DFT results

compound, space group, theory, result
Cs2H2As2O7, "C2/c, no. 15", r2SCAN, mean Bader basin volume (Cs) 36.6 Å³; mean Bader basin volume (H) 1.3 Å³; mean Bader basin volume (As) 8.3 Å³; mean Bader basin volume (O) 18.5 Å³
CaLaMnSnO6, P1, r²SCAN+U, bulk over shear modulus 2.11; longitudinal sound speed 6.53 km/s; transverse sound speed 3.52 km/s; mean sound speed 3.93 km/s; Debye temperature 505 K; minimum lattice thermal conductivity 1.4 W/(m K)